Computed values

Within r2SCAN, a Zn atom (bonded to 5 O at 1.94 to 2.40 Å) in amorphous InGaZnO4 (defect-free, quenched sample 1) (remark: such values missed their lab check; a learned potential made the glass) is found to have a C_Q (e²qQ/h) of ⁶⁷Zn of -17.1 MHz and a quadrupolar asymmetry of 0.36. A Zn atom (bonded to 4 O; 3.84 Å from the defect) at an O vacancy (charge +2; the missing O was bonded to 2 In and 2 Zn; nearest metals Zn at 2.0 Å, In at 2.4 Å, In at 2.4 Å, Zn at 3.0 Å and Ga at 3.4 Å) in amorphous multicomponent oxide with In, Ga and Zn cations in a mole ratio of 1:1:2 was studied in HSE06 on r²SCAN geometries (remark: such values missed their lab check; a learned potential made the glass; includes a lasting rearrangement of the glass), where its C_Q (e²qQ/h) of ⁶⁷Zn equals -10.7 MHz. Within HSE06 on r²SCAN geometries, a Zn atom (neighbours O at 1.91, 1.98 and 2.05 Å; H at 1.65 Å; nearest metal Ga at 3.03 Å; 1.65 Å from the defect) at interstitial H (charge -1; as H on metal; nearest metals Zn at 1.7 Å, Zn at 1.7 Å, Zn at 2.4 Å, Zn at 3.1 Å and In at 3.1 Å) in amorphous In-Ga-Zn oxide (In:Ga:Zn = 1:3:2) (remark: such values missed their lab check; a learned potential made the glass; usually not the lowest form at this charge; the sign means little, as η is near 1) is found to have a C_Q (e²qQ/h) of ⁶⁷Zn of -20.9 MHz and a quadrupolar asymmetry of 0.96.